First-principles data

[vdW-DF-cx] WC-type MoN [P-6m2], +2.4% biaxial strain in the (0001) plane: near-Fermi-level density of states (DOS, window half-width ≈ 0.2 eV) = 0.563 states/eV per atom, average electron speed at the Fermi level = 5.994 10⁵ m/s, ΔE vs. the undeformed cell = 22.61 meV per atom, mean biaxial stress (tension positive) = 15.11 GPa